Simulation summary

When a N_C substituent at a C dangling-bond site with three Si back-bonds near the Al2O3/4H-SiC(0001) interface (in the 4H-SiC, 1.0 Å away from interface 2 with Al2O3, C face (000-1)) is calculated with HSE (remark: one site in one model), the net spin moment (charge state 0) is 0.00 μB, the length of the N atom's shortest bond, to Si (charge state 0) is 1.769 Å and the intrinsic atomic orbital (IAO) charge of the N atom (charge state 0) is -1.03 e.
We ran r2SCAN ΔSCF on r2SCAN+rVV10 geometries on an O atom (in OH; bonded to H, and to Ga of the surface) of reacted H2O (split into OH (on Ga) and H (on N)) on bare GaN (10-10) substrate (at a coverage of 1.01/nm²) (remark: its lab check passed, but had no case like this; other products may be lower) and found that its core-level O 1s binding energy (from the vacuum level of the adsorbate-free surface, calibrated to one measured line) is 535.53 eV.
When Sn on Ga's site next to a vacancy of As in zinc-blende GaAs (space group F-43m) (charge +1, spin 1/2, about Cs symmetry, nucleus: As with 3 Ga at 2.44 to 2.46 Å and 1 Sn at 2.73 Å, 5.99 Å from the atom with the most spin) is calculated with DD-PBE0 on HSE06 geometries (remark: this charge is never the stable one; the isotropic part lacks core polarization), the isotropic ⁷⁵As hyperfine coupling a is 246 MHz and the axial ⁷⁵As hyperfine coupling b (A∥ = a + 2b) is 22.7 MHz.
We ran r2SCAN+rVV10 on a reconstructed hydroxylated tetragonal SrTiO3(001), SrO-terminated, with OH bridging two Sr and lattice OH, after adsorbing 0.8 HCl per nm² (surface unit cell of 1.21 nm²) (remark: a rebuilt layer, which a real surface needn't reach) and found that its mean Bader charge before the modification (surface O bonded to 1 H of the added atoms) is -1.33 e, its mean Bader charge after the modification (surface O bonded to 1 H of the added atoms) is -1.27 e, its mean length of the intact back bonds to Sr before the modification (surface O bonded to 1 H of the added atoms) is 2.533 Å and its mean length of the intact back bonds to Sr after the modification (surface O bonded to 1 H of the added atoms) is 2.621 Å.
We ran GGA-PBEsol on diffusion of the pair of substitutional Fe and a vacancy on Ti sites along the Σ13 (510)[001] symmetric tilt grain boundary in rock-salt TiN (remark: not checked against measurements) and found that its migration barrier (along [001]) is 2.86 eV, its migration barrier (along [1-50]) is 3.93 eV, its migration barrier in the easiest direction minus the bulk's is -0.30 eV and its migration barrier in the easiest direction minus the bulk's, plus the segregation energy is -1.31 eV.
When a substitutional Be impurity at the In site adjacent to a substitutional N impurity at the P site in zinc-blende InP (space group No. 216) (charge +2, Cs symmetry, local vibrational mode: the 7th highest of 9 found about its light atoms, in a phonon gap) is calculated with r²SCAN (remark: its lab check passed, but had no case like this), the isotope shift of the harmonic wavenumber (¹⁵N in place of ¹⁴N at the defect's N) is -1.1 cm-1.
We ran HSE06-D3(BJ)//r2SCAN+rVV10 on the reaction CoCp2 → Co(C5H5)* + C5H5* (dissociative adsorption) on clean buckled-dimer Si(100)-p(2×2) (surface cell area 1.18 nm²) (remark: r2SCAN+rVV10 missed its lab check on barriers; a lower path may exist; its electronic state is in doubt; the saddle covers only part of the step) and found that its activation barrier (from the adsorbed state) is 0.85 eV and its transition-state energy (relative to the separated reactants) is -1.46 eV.
We ran TASK on r2SCAN geometries on GaAlAs2:Se (P-4m2, 6.25% of As sites, [Se] = 1.4×10²¹ cm⁻³) (non-SOC calculation, ordered alloy host at its undoped r2SCAN lattice constants, periodic neutral impurity array) (remark: not checked against measurements) and found that its shift on doping of the lowest level into which the conduction band edge splits is -0.188 eV, its spectral weight of the lowest level into which the conduction band edge splits is 49 %, its shift on doping of the second-lowest level into which the conduction band edge splits is -0.079 eV and its spectral weight of the second-lowest level into which the conduction band edge splits is 50 %.
When a surface W atom (bonded to 10 W, and to Cl and Al of the adsorbate; 0.1 Å above the adsorbate-free surface's top heavy atom) beside intact adsorbed AlMe2Cl on adsorbate-free W (110) facet (at a coverage of 0.88/nm²) is calculated with RPBE ΔSCF on r2SCAN+rVV10 geometries (remark: its lab check passed, but had no case like this; at best metastable, as a reacted form is lower), the core-level W 4f7/2 binding energy (from the Fermi level, calibrated to one measured line) is 31.34 eV and the core-level W 4f7/2 binding-energy shift (relative to the substrate's own line) is -0.05 eV.
We ran HSE on a Si dangling bond (backed by three O) with As in place of the Si near the interface of SiO2 on Si0.75Ge0.25(110) strained to Si (4.3 Å into the amorphous SiO2 from interface 2) (remark: one site in one model) and found that its net spin moment (charge state 0) is 0.00 μB, its length of the As atom's shortest bond, to O (charge state 0) is 1.735 Å and its intrinsic atomic orbital (IAO) charge of the As atom (charge state 0) is 1.36 e.
We ran RPBE//r2SCAN+rVV10 on the reaction O-Mg(C5H5)* + H2O2 → O-Mg(OOH)* + CpH (co-reactant's ligand exchange; following O-H* + MgCp2 → O-Mg(C5H5)* + CpH; the grafted Mg is bonded to one O and one OH of the surface) on OH-terminated α-cristobalite SiO2(101) with 4.9 OH nm⁻² as single silanols (1.63 nm² surface cell) (remark: r2SCAN+rVV10 missed its lab check on barriers; a lower path may exist) and found that its activation barrier (from the adsorbed state) is 0.24 eV, its transition-state energy (relative to the separated reactants) is 0.03 eV, its reverse barrier (from the adsorbed products) is 0.47 eV and its overall barrier (largest rise from any state to a later one, desorption included) is 0.25 eV.
We ran r²SCAN on interstitial C at the coincidence interface of Al-terminated θ-CuAl2(001) with TiN(001) (0.72 nm² of interface per solute atom, surface cell ratio 1:4, relative rotation 0°, residual TiN strain 0.3% / 0.3%) (remark: this method missed its lab check; an idealized interface, with no sites tried inside the TiN) and found that its Rice-Wang change in the work of separation per solute atom (negative if embrittling) (solute on the CuAl2 fracture surface) is 0.07 eV and its change in the work of separation per area (solute on the CuAl2 fracture surface) is 0.02 J/m².
When the 72 Ga atoms in amorphous Ga2O3 (defect-free, quenched sample 5) is calculated with r²SCAN (remark: not checked against measurements; a learned potential made the glass), the mean initial-state Ga 1s binding-energy shift (of the 39 bonded to 4 O, relative to the mean of all) is 0.07 eV, the mean initial-state Ga 1s binding-energy shift (of the 28 bonded to 5 O, relative to the mean of all) is -0.08 eV and the mean initial-state Ga 1s binding-energy shift (of the 5 bonded to 6 O, relative to the mean of all) is -0.08 eV.
When the reaction Mn* + 2 Cl* + PEt3(g) → Mn vacancy + MnCl2(PEt3)(g) at a top Mn atom (originally bonded to 5 Cl) on (10-14) facet of MnCl2 (surface unit cell of 1.58 nm²) is calculated with rev-vdW-DF2//r2SCAN+rVV10 (remark: not checked against measurements), the overall reaction energy per atom removed is 1.14 eV.
When (11-20) cleavage of Zr (space group No. 194) (interlayer spacing 1.62 Å at the cleavage plane) is calculated with r²SCAN (remark: r2SCAN probably overstates the clean faces' magnetism), the largest atomic magnetic moment (at a rigid opening of 1.05 Å) is 0.14 μB, the largest atomic magnetic moment (at a rigid opening of 1.4 Å) is 0.23 μB, the largest atomic magnetic moment (at a rigid opening of 1.9 Å) is 0.32 μB, the largest atomic magnetic moment (at a rigid opening of 2.6 Å) is 0.34 μB, the largest atomic magnetic moment (at a rigid opening of 3.6 Å) is 0.33 μB and the largest atomic magnetic moment (rigidly separated, far apart) is 0.31 μB.
We ran r²SCAN on a substitutional Pt impurity at the Al site in wurtzite AlN (space group No. 186) (total spin moment of 1 μB in the -2 charge state and 0 μB in the -3 charge state) (remark: such values missed their lab check) and found that its relaxation energy (charge -2, from the geometry of charge -3) is 0.88 eV, its Huang Rhys factor (charge -2, from the geometry of charge -3) is 48, its effective phonon energy (charge -2, along the -2/-3 configuration coordinate) is 15 meV, its relaxation energy (charge -3, from the geometry of charge -2) is 0.92 eV, its Huang Rhys factor (charge -3, from the geometry of charge -2) is 42 and its effective phonon energy (charge -3, along the -2/-3 configuration coordinate) is 18 meV.